DFT results

MoO2F2 adsorbed on Mo(110) precovered with 10.7 F per nm², 1.12 nm² cell by optB88-vdW//rev-vdW-DF2 (remark: the same calculation in rev-vdW-DF2 missed its lab check on clean surfaces; the layer rearranges into a higher form than its reference, and a lower one may exist; it may split as it lands; the layer has a lower arrangement that the search missed) => E_ads − E_ads(clean surface), positive if weaker 1.02 eV
RuCl2(CO)3 adsorbed on Ru(0001) precovered with 3.9 Cl per nm², 1.02 nm² cell by rev-vdW-DF2 (remark: this method missed its lab check on clean surfaces; the layer rearranges into a higher form than its reference, and a lower one may exist; an adsorbed state may be short-lived; it may split as it lands) => E_ads − E_ads(clean surface), positive if weaker 0.84 eV
O adatom on Rh(111) precovered with 1.3 hexafluoroacetylacetonate per nm², 1.57 nm² cell, hfac: hexafluoroacetylacetonate by optB88-vdW//rev-vdW-DF2 (remark: the same calculation in rev-vdW-DF2 missed its lab check on clean surfaces; the clean surface's cell may differ in width) => E_ads − E_ads(clean surface), positive if weaker 0.04 eV
adsorbed NH3 on Me-amd-precovered (2.5 nm⁻²) Ir(111), 1.61 nm² cell, Me-amd: N,N'-dimethylacetamidinate by RPBE//rev-vdW-DF2 (remark: the same calculation in rev-vdW-DF2 missed its lab check on clean surfaces; the clean surface's cell may differ in width) => E_ads − E_ads(clean surface), positive if weaker 0.53 eV
SiH3SiHSiH3 adsorbed on Ni/Si-terminated NiSi(111) precovered with 0.6 iPr-dad per nm², 1.54 nm² cell, iPr-dad: 1,4-diisopropyl-1,4-diazabutadiene by RPBE//rev-vdW-DF2 (remark: the same calculation in rev-vdW-DF2 missed its lab check on clean surfaces; the clean surface's cell may differ in width) => E_ads − E_ads(clean surface), positive if weaker 0.05 eV
atomic H adsorbed on Al-terminated RuAl(100) precovered with 1.9 dmbd per nm², 1.61 nm² cell, dmbd: 2,3-dimethylbutadiene by rev-vdW-DF2 (remark: this method missed its lab check on clean surfaces; the clean surface's cell may differ in width) => E_ads − E_ads(clean surface), positive if weaker -0.10 eV
SiH3SiH2 on CoSi2(111), Si-terminated, precovered with iPr-dad (0.7 nm⁻²), 1.49 nm² cell, iPr-dad: 1,4-diisopropyl-1,4-diazabutadiene by RPBE//rev-vdW-DF2 (remark: the same calculation in rev-vdW-DF2 missed its lab check on clean surfaces; a bond is so stretched that an adsorbate may be little more than its pieces; the clean surface was searched harder than the layer; the clean surface's cell may differ in width) => E_ads − E_ads(clean surface), positive if weaker 0.23 eV
H2 adsorbed on Si-terminated IrSi(011) (axes b < a < c) precovered with 8.9 Cl per nm², 1.57 nm² cell by RPBE//rev-vdW-DF2 (remark: the same calculation in rev-vdW-DF2 missed its lab check on clean surfaces; it binds differently on the clean surface) => E_ads − E_ads(clean surface), positive if weaker 0.20 eV